Simulation summary

When K at the Sr position (K_Sr) (next to 1 Br, 2 Cl and 3 P) in Sr4P2ClBr (P2/m) (sublattice concentration 1/16) is calculated with r2SCAN+D3(BJ)-ATM, the total spin moment m_s of the cell is 1 μ_B and the maximum local spin moment is 0.286 μ_B.